Calculated properties

monoclinic AgBi3O6 (P2/m, no. 10) was studied in DFT-PBEsol (remark: without LO-TO splitting), where its top optical phonon equals 572 cm⁻¹.

orthorhombic CuInSn (Ima2, no. 46) was studied in DFT-PBEsol (remark: without LO-TO splitting), where its top optical phonon equals 161 cm⁻¹.

Within DFT-PBEsol, trigonal W5MoN6 (P3m1, no. 156) (remark: without LO-TO splitting) is found to have a top optical phonon of 739 cm⁻¹.

Within DFT-PBEsol, rhombohedral Na3PS3 (R3m, no. 160) (remark: without LO-TO splitting) is found to have a top optical phonon of 448 cm⁻¹.

Within DFT-PBEsol, hexagonal LiNbTe2 (P63/mmc, no. 194) (remark: without LO-TO splitting) is found to have a top optical phonon of 341 cm⁻¹.

tetragonal BaRu2C2 (I4/mmm, no. 139) (using the BaFe2C2 cell parameters) was studied in DFT-HSE06 (remark: without LO-TO splitting), where its top optical phonon equals 602 cm⁻¹.

Within DFT-r2SCAN, tetragonal CuInGeS4 (I-4, no. 82) (remark: without LO-TO splitting) is found to have a top optical phonon of 382 cm⁻¹.

Cd4ZnSeTe4 (I-4m2) (-2.25% biaxial strain in the (001) plane) was studied in DFT-r2SCAN (remark: without LO-TO splitting), where its top optical phonon equals 190 cm⁻¹.

Within DFT-r2SCAN, rhombohedral GeSn8C (R3m, no. 160) (remark: without LO-TO splitting) is found to have a top optical phonon of 524 cm⁻¹.

Within MACE-MPA-0+D3(BJ) (machine-learned potential), monoclinic Li2GeO3 (Cc, no. 9) (remark: without LO-TO splitting) is found to have a top optical phonon of 743 cm⁻¹.

Within DFT-PBEsol, triclinic TlHHfF6 (P1, no. 1) (remark: without LO-TO splitting) is found to have a top optical phonon of 1570 cm⁻¹.

Within DFT-PBEsol, orthorhombic Cs2TlCl3 (Immm, no. 71) (ε_biax = +1.5% in the (001) plane, all other strains zero) (remark: without LO-TO splitting) is found to have a top optical phonon of 124 cm⁻¹.

Within DFT-PBEsol, rhombohedral Pb2CdSnSe4 (R3m, no. 160) (uniaxial strain ε = -1.6% along [0001]) (remark: without LO-TO splitting) is found to have a top optical phonon of 156 cm⁻¹.

NaBaSrO6I (R3) was studied in DFT-PBEsol (remark: without LO-TO splitting), where its top optical phonon equals 656 cm⁻¹.

trigonal InGa2Al3Sb6 (P3m1, no. 156) was studied in DFT-HSE06 (remark: without LO-TO splitting), where its top optical phonon equals 332 cm⁻¹.

tetragonal Ga4NAs2Sb (I-42m, no. 121) (P = 0.5 GPa) was studied in MACE-MPA-0 (machine-learned potential) (remark: without LO-TO splitting), where its top optical phonon equals 344 cm⁻¹.

Within DFT-r2SCAN, orthorhombic ordered MoSi0.5Ge0.5 (Pmmm, no. 47) (remark: without LO-TO splitting) is found to have a top optical phonon of 347 cm⁻¹.

Within PET-MAD-S 1.6 (machine-learned potential), orthorhombic ordered Hf0.2Zr0.8 (Immm, no. 71) ((010) biaxial strain, ε = +2%) (remark: without LO-TO splitting) is found to have a top optical phonon of 169 cm⁻¹.

Within DFT-r2SCAN, rhombohedral Ra2LaSbO6 (R-3, no. 148) (uniaxial strain ε = +1.5% along [11-20]) (remark: without LO-TO splitting) is found to have a top optical phonon of 714 cm⁻¹.

cubic VNb (Fd-3m, no. 227) (using the TaNb cell parameters) was studied in DFT-r2SCAN (remark: doubtful; without LO-TO splitting), where its top optical phonon equals 199 cm⁻¹.

Within DFT-PBEsol, CdGa4P4Se (R3m) (+5.4% shear strain between [1-100] and [11-20]) (remark: without LO-TO splitting) is found to have a top optical phonon of 369 cm⁻¹.

Within PET-OMat-S (machine-learned potential), orthorhombic Zn4GaSn (Pmmm, no. 47) (remark: without LO-TO splitting) is found to have a top optical phonon of 152 cm⁻¹.

Within DFT-PBEsol, rhombohedral LiScPb2O6 (R3, no. 146) (uniaxial strain ε = +0.8% along [11-20]) (remark: without LO-TO splitting) is found to have a top optical phonon of 567 cm⁻¹.

Within DFT-r2SCAN, Ga2MoWO8F2 (P-4m2) (-0.8% uniaxial strain along [100]) (remark: without LO-TO splitting) is found to have a top optical phonon of 1030 cm⁻¹.

Within HSEsol, tetragonal Ti3Fe2Zn (P4/mmm, no. 123) (P = 2.5 GPa) (remark: without LO-TO splitting) is found to have a top optical phonon of 385 cm⁻¹.

orthorhombic Sr2CuO3 (Immm, no. 71) ((010) biaxial strain, ε = +2%) was studied in DFT-PBEsol (remark: without LO-TO splitting), where its top optical phonon equals 561 cm⁻¹.

Within DFT (LDA), tetragonal CsRbCaCl4 (I4mm, no. 107) (remark: without LO-TO splitting) is found to have a top optical phonon of 337 cm⁻¹.

trigonal RbLaSnBr6 (P312, no. 149) was studied in DFT-PBEsol (remark: without LO-TO splitting), where its top optical phonon equals 166 cm⁻¹.

Within HSEsol, TiZn2Si (P4/mmm) (-1% biaxial strain in the (001) plane) (remark: without LO-TO splitting) is found to have a top optical phonon of 363 cm⁻¹.

tetragonal BeCdHg2Te4 (P-42m, no. 111) was studied in PET-OMAD-S+D3(BJ) (machine-learned potential) (remark: without LO-TO splitting), where its top optical phonon equals 437 cm⁻¹.

Within PBEsol0, cubic SrCaGe (F-43m, no. 216) (remark: without LO-TO splitting) is found to have a top optical phonon of 164 cm⁻¹.

Within SevenNet-0 (machine-learned potential), monoclinic ordered La3As1.5P0.5 (Cm, no. 8) (remark: without LO-TO splitting) is found to have a top optical phonon of 223 cm⁻¹.